Simulation summary

Mg5Se4Te in I4/m / HSE06 hybrid DFT / density: 4.370 g/cm³ / mean distance to the nearest neighbour: 2.684 Å / lattice constant a: 8.779 Å / lattice constant c: 5.571 Å / mean distance from the Mg site to its 6 nearest neighbours: 2.781 Å
Fe5GaAl2 in P4/mmm / DFT (PBEsol) / density: 7.464 g/cm³ / mean distance to the nearest neighbour: 2.440 Å / lattice constant a: 5.638 Å / lattice constant c: 5.641 Å
YTiF6 in Fm-3m, under biaxial strain of +1% in the (110) plane / r2SCAN meta-GGA / density: 2.907 g/cm³
Nb2Re2S7Te in Pm / r2SCAN+D3(BJ) / density: 6.549 g/cm³ / mean distance to the nearest neighbour: 2.425 Å / lattice constant a: 5.587 Å / lattice constant b: 3.236 Å / lattice constant c: 12.77 Å / β of the conventional cell: 90.16 °
LaErLi2Si2 in P-3m1 / DFT (PBEsol) / density: 5.025 g/cm³ / mean distance to the nearest neighbour: 2.741 Å / lattice constant a: 4.430 Å / lattice constant c: 7.314 Å / mean distance from the Li site to its 3 nearest neighbours: 2.568 Å
Nb3Co2Mo2 in R-3m / r2SCAN meta-GGA / density: 9.101 g/cm³ / mean distance to the nearest neighbour: 2.665 Å / lattice constant a: 4.459 Å / lattice constant c: 18.71 Å / mean distance from the Co site to its 14 nearest neighbours: 2.891 Å
β′-AgCd, under biaxial strain of +2.25% in the (001) plane / r2SCAN meta-GGA / density: 9.744 g/cm³ / mean distance to the nearest neighbour: 2.903 Å / shortest distance from Cd to its first shell of neighbours: 2.903 Å / longest distance from Cd to its first shell of neighbours: 2.903 Å / strain normal to the (001) plane: -4.455 %
LaTiNi in Pnma / r2SCAN meta-GGA / density: 6.610 g/cm³ / mean distance to the nearest neighbour: 2.456 Å / lattice constant a: 7.485 Å / lattice constant b: 4.561 Å / lattice constant c: 7.227 Å / mean distance from the La site to its first shell of neighbours: 2.674 Å
HgS in P42/mnm / r2SCAN meta-GGA / density: 7.027 g/cm³ / mean distance to the nearest neighbour: 2.518 Å / lattice constant a: 7.212 Å / lattice constant c: 4.227 Å / shortest distance from Hg to another atom: 2.518 Å; vs expt.: HgS (phase not stated): density = 8.1 g/cm³ (given as specific gravity)
In3AsSb2 in P-3m1, P3m1 ordered phase, 33% dissimilar pairs / r2SCAN meta-GGA (remark: doubtful: a label or description may not fit the structure that was computed) / density: 6.932 g/cm³ / mean distance to the nearest neighbour: 2.939 Å / lattice constant a: 4.166 Å / lattice constant c: 21.12 Å
FeSi in P63/mmc, wurtzite-type initial configuration / DFT (PBEsol) / density: 4.671 g/cm³ / mean distance to the nearest neighbour: 2.245 Å / lattice constant a: 3.918 Å / lattice constant c: 4.489 Å / shortest distance from Fe to another atom: 2.245 Å; vs expt.: FeSi (cubic, P213): density = 6.09 g/cm³ (theoretical density)
Au5Si in Amm2 / r2SCAN meta-GGA / density: 16.24 g/cm³ / mean distance to the nearest neighbour: 2.767 Å / lattice constant a: 4.883 Å / lattice constant b: 2.921 Å / lattice constant c: 14.52 Å / mean distance from the Au site to its 12 nearest neighbours: 2.910 Å
SnAl2GeP4 in Amm2, Amm2 order with 0% unlike pairs / r2SCAN meta-GGA / density: 3.623 g/cm³ / mean distance to the nearest neighbour: 2.387 Å / lattice constant a: 3.883 Å / lattice constant b: 9.083 Å / lattice constant c: 9.594 Å
BiSbS4 in P1, P1 ordered phase, 60% dissimilar pairs / r2SCAN+D3(BJ) / density: 5.321 g/cm³ / mean distance to the nearest neighbour: 2.379 Å / lattice constant a: 7.937 Å / lattice constant b: 8.047 Å / lattice constant c: 9.522 Å
HoInSe2 in R-3m / DFT (PBEsol) / density: 6.813 g/cm³ / mean distance to the nearest neighbour: 2.925 Å / lattice constant a: 4.086 Å / mean distance from the In site to its 6 nearest neighbours: 3.153 Å
AlHfTi2N4 in P2/m / r2SCAN meta-GGA / density: 7.529 g/cm³ / mean distance to the nearest neighbour: 2.108 Å / lattice constant a: 5.252 Å / lattice constant b: 3.014 Å / lattice constant c: 5.272 Å / β of the conventional cell: 109.3 °